Compound  Symmetry  Case  Theory  Remark  Result
4H-silicon carbide  -  C-on-Si antisite defect  HSE06 hybrid DFT  shallow levels aren't counted  only stable charge state 0 e
orthorhombic BiAg2SbSe4  No. 74  Sb-site Co, in the growth regime where the defect forms most readily  r2SCAN with HSE06 band edges  further charges may be stable  defect formation energy at mid-gap 0.43 eV
chalcopyrite zinc silicon arsenide  -  Zn-site Cr, in the growth regime where the defect forms most readily  r2SCAN with HSE06 band edges  -  defect formation energy at mid-gap 1.08 eV
V3Si0.5Ga0.5  No. 223  random-alloy phase  r2SCAN meta-GGA  -  mean atomic volume 13.2 Å³ per atom
cubic indium nitride  No. 216  In-site Nd, equilibrated with the crystal's decomposition phases  r2SCAN with HSE06 band edges  -  E_f(q = 0, EF = E_VBM) 0.83 eV
cubic NbTaCu6Se8  No. 216  H interstitial, in the growth regime where the defect forms most readily  r2SCAN with HSE06 band edges  -  defect formation energy at mid-gap 2.07 eV
TlDyTe2  R-3m  (01-12) surface, ending in Te over TlDy  r2SCAN+rVV10  -  shift of the outer Te atoms toward the vacuum, relative to the slab midplane 0.01 Å
Cu0.875Ag0.125GaS2  I-42d  random alloy  HSE06 hybrid DFT  -  computed Eg (with SOC) 2.10 eV; computed bowing parameter b of the energy gap 0.43 eV